## amorphous SiO2 with 4.1 OH/nm², reaction O-H* + SiH3Cl → O-SiH2Cl* + H2, 1.45 nm² supercell, gas pressure 10 Pa
transition-state theory on ωB97M-V//r2SCAN+rVV10 results
remark: r2SCAN+rVV10 missed its lab check on sticking probabilities; one patch of a glass that a learned potential made; the slab has a lower form; with estimated vibrations
log10 of the rate constant of the reaction from the adsorbed state in s⁻¹ (250 °C): -0.9

## amorphous HfO2 with 6.7 OH/nm², reaction AsH3 → AsH2* + H*, 1.19 nm² supercell, gas pressure 10 Pa
transition-state theory on rev-vdW-DF2//r2SCAN+rVV10 results
remark: this method missed its lab check on sticking probabilities; one patch of a glass that a learned potential made; with estimated vibrations
log10 of the rate constant of the reaction from the adsorbed state in s⁻¹ (250 °C): -6.3

## bare (110) face of tungsten, reaction Zr(NMe2)4 → Zr(NMe2)3* + NMe2* (Zr(NMe2)4 = tetrakis(dimethylamido)zirconium), 1.13 nm² supercell, gas pressure 10 Pa
transition-state theory on optB88-vdW//r2SCAN+rVV10 results
remark: r2SCAN+rVV10 missed its lab check on sticking probabilities; a higher saddle may lie on the way; crowded by its periodic images; with estimated vibrations
log10 of the rate constant of the reaction from the adsorbed state in s⁻¹ (250 °C): 9.7

## a-Si3N4 surface bearing 4.3 NH2 groups and 4.3 NH groups per nm², reaction N-H* + Hf(MeCp)2Me(OMe) → N-Hf(MeCp)2Me* + MeOH (Hf(MeCp)2Me(OMe) = methoxo(methyl)bis(methylcyclopentadienyl)hafnium) at a full inhibitor layer of butanal (bound by butanal → C4H8O*; 0.9 per nm²), 1.16 nm² supercell, gas pressure 10 Pa
transition-state theory on ωB97M-V//r2SCAN+rVV10 results
remark: not checked against measurements; its edge-sharing tetrahedra may be unusually reactive; one patch of a glass that a learned potential made; the slab has a lower form; with estimated vibrations
log10 of the rate constant of the reaction from the adsorbed state in s⁻¹ (250 °C): -0.5